Computed values

crystal & space group & case & functional & theoretical widest gap near the Fermi level [eV] & theoretical gap between filled and empty levels [eV] & net spin moment of the cell [μB] & largest spin moment on one atom [μB] \\
\hline
FrRb2Br3 & P-3m1 & neutral Br vacancy (next to 3 Fr and 3 Rb), 24-atom cell & HSE06 & 4.174 & 0.184 & 1 & 0.029 \\